First-principles data

compound & system & method & remark & result \\
\hline
the reaction Si3H8* + I* → SiH3SiH2SiH2* + HI* on Si-terminated Mo3Si(110) & - & harmonic transition-state theory on r2SCAN+rVV10//rev-vdW-DF2 & the same calculation in rev-vdW-DF2 missed its lab check on barriers & log10 of the forward rate constant in site⁻¹ s⁻¹ at 200 °C and unit coverages 0.5; log10 of the forward rate constant in site⁻¹ s⁻¹ at 300 °C and unit coverages 2.6; log10 of the forward rate constant in site⁻¹ s⁻¹ at 400 °C and unit coverages 4.1 \\
surface dissociation step AlHBr$_2$* + * → AlBr$_2$* + H* on Al/Sc-terminated Al$_3$Sc(111) & - & harmonic transition-state theory on r2SCAN+rVV10//rev-vdW-DF2 & the same calculation in rev-vdW-DF2 missed its lab check on barriers & log10 of the forward rate constant in s⁻¹ at 200 °C 11.8; log10 of the forward rate constant in s⁻¹ at 300 °C 11.9; log10 of the forward rate constant in s⁻¹ at 400 °C 11.9; log10(k$_{rev}$/s⁻¹) at 300 °C, per site at unit coverages 9.0; log10 γ at 300 °C, γ = reaction probability per gas-surface collision 0.0 \\
the reaction PF* → F* + P* on Ru/Si-terminated CsCl-type RuSi(110) & - & harmonic transition-state theory on optB88-vdW//rev-vdW-DF2 & the same calculation in rev-vdW-DF2 missed its lab check on barriers & log10 of the forward rate constant in s⁻¹ at 200 °C 9.9; log10 of the forward rate constant in s⁻¹ at 300 °C 10.4; log10 of the forward rate constant in s⁻¹ at 400 °C 10.8; log10(k$_{rev}$/s⁻¹) at 300 °C, per site at unit coverages 4.6 \\
the reaction Mo((CH3)3CN)2(N(CH3)2)2* → Mo(CH3C(CH2)(CH3)N)((CH3)3CN)(N(CH3)2)2* + H* on Mo(110) precovered with 1.1 (CH3)3CN per nm² & 1.75 nm² cell & harmonic transition-state theory on optB88-vdW//rev-vdW-DF2 & the same calculation in rev-vdW-DF2 missed its lab check on clean surfaces' barriers; an adsorbed state may be short-lived; may be too fast, as any rise to the separated fragments isn't counted & log10 of the forward rate constant in s⁻¹ at 200 °C 4.5; log10 of the forward rate constant in s⁻¹ at 300 °C 6.0; log10 of the forward rate constant in s⁻¹ at 400 °C 7.0 \\
the reaction Ir(acac)3* → Ir(CH3C(O)CC(CH3)O)(acac)2* + H* on Ir(111) precovered with 7.4 Si per nm² & 1.61 nm² cell, acac: acetylacetonate & harmonic transition-state theory on r2SCAN+rVV10//rev-vdW-DF2 & the same calculation in rev-vdW-DF2 missed its lab check on clean surfaces' barriers; may be too fast, as any rise to the separated fragments isn't counted & log10 of the forward rate constant in s⁻¹ at 200 °C 5.6; log10 of the forward rate constant in s⁻¹ at 300 °C 7.0; log10 of the forward rate constant in s⁻¹ at 400 °C 7.9; log10 γ at 300 °C, γ = reaction probability per gas-surface collision 0.0 \\
C–H bond scission of adsorbed CH to C* and H* on Ru(10$\bar{1}$1) & - & harmonic transition-state theory on optB88-vdW//rev-vdW-DF2 & the same calculation in rev-vdW-DF2 missed its lab check on barriers & log10 of the forward rate constant in s⁻¹ at 200 °C 4.0; log10 of the forward rate constant in s⁻¹ at 300 °C 5.7; log10 of the forward rate constant in s⁻¹ at 400 °C 6.8; log10(k$_{rev}$/s⁻¹) at 300 °C, per site at unit coverages 4.6 \\
the reaction SiHN(CH3)2* → SiN(CH3)2* + H* on Si-terminated CoSi2(111) & - & harmonic transition-state theory on r2SCAN+rVV10//rev-vdW-DF2 & the same calculation in rev-vdW-DF2 missed its lab check on barriers & log10 of the forward rate constant in s⁻¹ at 200 °C 5.4; log10 of the forward rate constant in s⁻¹ at 300 °C 6.8; log10 of the forward rate constant in s⁻¹ at 400 °C 7.8; log10(k$_{rev}$/s⁻¹) at 300 °C, per site at unit coverages 3.6 \\
elementary step AlFI$_3$* → AlI$_3$* + F* on the Al-terminated (110) surface of γ-TiAl & - & harmonic transition-state theory on optB88-vdW//rev-vdW-DF2 & the same calculation in rev-vdW-DF2 missed its lab check on barriers; the path may rise further; only an estimate, as no saddle converged; a reactant or product has no intact minimum; further bonds break past the saddle & log10 of the forward rate constant in s⁻¹ at 200 °C 3.0; log10 of the forward rate constant in s⁻¹ at 300 °C 4.7; log10 of the forward rate constant in s⁻¹ at 400 °C 5.9 \\
chlorine abstraction from adsorbed Al(N(CH$_3$)$_2$)3Cl by the aluminum/cobalt-terminated (110) face of CoAl to leave Al(N(CH$_3$)$_2$)3 and Cl on the surface & - & harmonic transition-state theory on r2SCAN+rVV10//rev-vdW-DF2 & the same calculation in rev-vdW-DF2 missed its lab check on barriers; the slab's lower magnetic state isn't used & log10 of the forward rate constant in s⁻¹ at 200 °C 9.1; log10 of the forward rate constant in s⁻¹ at 300 °C 9.9; log10 of the forward rate constant in s⁻¹ at 400 °C 10.4; log10(k$_{rev}$/s⁻¹) at 300 °C, per site at unit coverages 4.3 \\
SiHN(C(CH$_3$)(NCH(CH$_3$)$_2$))(CH(CH$_3$)$_2$)* → SiN(C(CH$_3$)(NCH(CH$_3$)$_2$))(CH(CH$_3$)$_2$)* + H* on Si-terminated NiSi$_2$(111) & - & harmonic transition-state theory on optB88-vdW//rev-vdW-DF2 & the same calculation in rev-vdW-DF2 missed its lab check on barriers & log10 of the forward rate constant in s⁻¹ at 200 °C 8.0; log10 of the forward rate constant in s⁻¹ at 300 °C 8.8; log10 of the forward rate constant in s⁻¹ at 400 °C 9.4; log10(k$_{rev}$/s⁻¹) at 300 °C, per site at unit coverages 8.5 \\
elementary step MoO$_2$(NH$_3$)Br$_2$* → MoO$_2$(NH$_2$)Br$_2$* + H* on β-Mo$_2$N(001) (Mo/N termination) & - & harmonic transition-state theory on rev-vdW-DF2 & this method missed its lab check on barriers; a much lower path may exist & log10 of the forward rate constant in s⁻¹ at 200 °C -6.2; log10 of the forward rate constant in s⁻¹ at 300 °C -2.9; log10 of the forward rate constant in s⁻¹ at 400 °C -0.5; log10(k$_{rev}$/s⁻¹) at 300 °C, per site at unit coverages -1.9 \\
CCHCHCHCCHCHC(ads) → CHCHCHC(ads) + CCHCHC(ads) on I-covered Rh(111), initial I coverage 3.0 atoms nm⁻² & cell cross-section 1.01 nm^2 & harmonic transition-state theory on optB88-vdW//rev-vdW-DF2 & the same calculation in rev-vdW-DF2 missed its lab check on clean surfaces' barriers & log10 of the forward rate constant in s⁻¹ at 200 °C 2.8; log10 of the forward rate constant in s⁻¹ at 300 °C 4.8; log10 of the forward rate constant in s⁻¹ at 400 °C 6.1; log10(k$_{rev}$/s⁻¹) at 300 °C, per site at unit coverages 2.4 \\
conversion of adsorbed WOF$_4$ and adsorbed silicon into adsorbed WOF$_3$ and adsorbed SiF on W(110) & - & harmonic transition-state theory on optB88-vdW//rev-vdW-DF2 & the same calculation in rev-vdW-DF2 missed its lab check on barriers & log10 of the forward rate constant in site⁻¹ s⁻¹ at 200 °C and unit coverages 8.3; log10 of the forward rate constant in site⁻¹ s⁻¹ at 300 °C and unit coverages 9.1; log10 of the forward rate constant in site⁻¹ s⁻¹ at 400 °C and unit coverages 9.7; log10(k$_{rev}$/s⁻¹) at 300 °C, per site at unit coverages -0.4 \\
Al(C$_2$H$_5$)$_2$* → Al(C$_2$H$_5$)* + C$_2$H$_5$* on Al-terminated θ-CuAl$_2$(001) & - & harmonic transition-state theory on optB88-vdW//rev-vdW-DF2 & the same calculation in rev-vdW-DF2 missed its lab check on barriers & log10 of the forward rate constant in s⁻¹ at 200 °C 11.9; log10 of the forward rate constant in s⁻¹ at 300 °C 12.0; log10 of the forward rate constant in s⁻¹ at 400 °C 12.1; log10(k$_{rev}$/s⁻¹) at 300 °C, per site at unit coverages 9.2 \\
dissociation step *CH$_3$C(CH$_3$)NC(CH$_3$)N → *CH$_3$C(CH$_3$)N + *CH$_3$CN on the (100) facet of CoSi terminated by both Co and Si & - & harmonic transition-state theory on rev-vdW-DF2 & this method missed its lab check on barriers & log10 of the forward rate constant in s⁻¹ at 200 °C 6.6; log10 of the forward rate constant in s⁻¹ at 300 °C 7.6; log10 of the forward rate constant in s⁻¹ at 400 °C 8.4; log10(k$_{rev}$/s⁻¹) at 300 °C, per site at unit coverages 2.8 \\
CHC(O)CH$_2$O* dissociation to CH$_2$C(CH)O* + O* at the (111) surface of copper & - & harmonic transition-state theory on RPBE//rev-vdW-DF2 & - & log10 of the forward rate constant in s⁻¹ at 200 °C 2.2; log10 of the forward rate constant in s⁻¹ at 300 °C 4.2; log10 of the forward rate constant in s⁻¹ at 400 °C 5.6; log10(k$_{rev}$/s⁻¹) at 300 °C, per site at unit coverages 8.8 \\
reaction MoOCl4* + Si* → MoOCl3* + SiCl* on Si-terminated tetragonal MoSi2(112) precovered with 16.9 Si per nm² & cell cross-section 1.24 nm^2 & harmonic transition-state theory on r2SCAN+rVV10//rev-vdW-DF2 & the same calculation in rev-vdW-DF2 missed its lab check on clean surfaces' barriers; the surface itself rearranges; the layer rearranges into a lower form than its reference; the layer has a lower arrangement that the search missed; the barrier may be too high, as the path starts above the reactants' lowest state; the barrier may be too low, as DFT didn't follow the whole path; DFT didn't follow the whole path; may be too fast, as any rise to the separated fragments isn't counted & log10 of the forward rate constant in site⁻¹ s⁻¹ at 200 °C and unit coverages -0.1; log10 of the forward rate constant in site⁻¹ s⁻¹ at 300 °C and unit coverages 2.2; log10 of the forward rate constant in site⁻¹ s⁻¹ at 400 °C and unit coverages 3.7 \\
conversion of adsorbed Ni(CO)$_4$ and adsorbed oxygen into adsorbed Ni(CO)$_3$ and adsorbed CO$_2$ on Ni(111) & - & harmonic transition-state theory on RPBE//rev-vdW-DF2 & the barrier may be far too high, as the path may not begin at the reactant's lowest pose; only an estimate, as no saddle converged; a reactant or product has no intact minimum & log10 of the forward rate constant in site⁻¹ s⁻¹ at 200 °C and unit coverages 0.6; log10 of the forward rate constant in site⁻¹ s⁻¹ at 300 °C and unit coverages 2.7; log10 of the forward rate constant in site⁻¹ s⁻¹ at 400 °C and unit coverages 4.2 \\
the reaction SiCl2N(C(CH3)(NCH3))(CH3)* → Me-amd* + SiCl2* on Ni-terminated δ-Ni2Si(100) (axes b < a < c) & Me-amd: N,N'-dimethylacetamidinate & harmonic transition-state theory on optB88-vdW//rev-vdW-DF2 & the same calculation in rev-vdW-DF2 missed its lab check on barriers & log10 of the forward rate constant in s⁻¹ at 200 °C 8.0; log10 of the forward rate constant in s⁻¹ at 300 °C 8.7; log10 of the forward rate constant in s⁻¹ at 400 °C 9.3; log10(k$_{rev}$/s⁻¹) at 300 °C, per site at unit coverages 10.5 \\
CH$_3$NC(CH$_3$)NCH$_2$* dissociation to CH$_3$NC(CH$_3$)NCH* + H* at the (0001) surface of cobalt & - & harmonic transition-state theory on RPBE//rev-vdW-DF2 & - & log10 of the forward rate constant in s⁻¹ at 200 °C 9.8; log10 of the forward rate constant in s⁻¹ at 300 °C 10.4; log10 of the forward rate constant in s⁻¹ at 400 °C 10.8; log10(k$_{rev}$/s⁻¹) at 300 °C, per site at unit coverages 8.3; log10 γ at 300 °C, γ = reaction probability per gas-surface collision -1.0 \\
reaction cyclo[CH2CH2CH2CH2CHCH]* → cyclo[CH2CH2CH2CHCHCH]* + H* on Si-terminated TiSi(210) (axes b < c < a) & - & harmonic transition-state theory on RPBE//rev-vdW-DF2 & - & log10 of the forward rate constant in s⁻¹ at 200 °C 1.5; log10 of the forward rate constant in s⁻¹ at 300 °C 3.3; log10 of the forward rate constant in s⁻¹ at 400 °C 4.6; log10(k$_{rev}$/s⁻¹) at 300 °C, per site at unit coverages 9.2; log10 γ at 300 °C, γ = reaction probability per gas-surface collision -14.2 \\
elementary step SiH$_2$Br$_2$* → SiHBr$_2$* + H* over the silicon-terminated (021) facet of C49-phase TiSi$_2$ (axis convention a < c < b) & - & harmonic transition-state theory on r2SCAN+rVV10//rev-vdW-DF2 & the same calculation in rev-vdW-DF2 missed its lab check on barriers; DFT didn't follow the whole path & log10 of the forward rate constant in s⁻¹ at 200 °C 10.4; log10 of the forward rate constant in s⁻¹ at 300 °C 10.6; log10 of the forward rate constant in s⁻¹ at 400 °C 10.8; log10(k$_{rev}$/s⁻¹) at 300 °C, per site at unit coverages 0.6; log10 γ at 300 °C, γ = reaction probability per gas-surface collision -2.7 \\
CH$_3$N* → CH$_3$* + N* on the Al-terminated Al$_3$Ti(110) surface & - & harmonic transition-state theory on r2SCAN+rVV10//rev-vdW-DF2 & the same calculation in rev-vdW-DF2 missed its lab check on barriers & log10 of the forward rate constant in s⁻¹ at 200 °C -6.3; log10 of the forward rate constant in s⁻¹ at 300 °C -2.8; log10 of the forward rate constant in s⁻¹ at 400 °C -0.4; log10(k$_{rev}$/s⁻¹) at 300 °C, per site at unit coverages -3.2 \\
reaction Al(CH3CH(CH2)CH3)3* → Al(CH3CH(CH2)CH3)2* + CH3CH(CH2)CH3* on Al/Ni-terminated NiAl(110) precovered with 3.0 (Cp) per nm² & cell cross-section 1.64 nm^2 & harmonic transition-state theory on optB88-vdW//rev-vdW-DF2 & the same calculation in rev-vdW-DF2 missed its lab check on clean surfaces' barriers; it may split as it lands; the barrier may be too high, as the path starts above the reactants' lowest state; the saddle has no imaginary mode on a rigid slab; may be too fast, as any rise to the separated fragments isn't counted & log10 of the forward rate constant in s⁻¹ at 200 °C -7.4; log10 of the forward rate constant in s⁻¹ at 300 °C -4.2; log10 of the forward rate constant in s⁻¹ at 400 °C -2.0 \\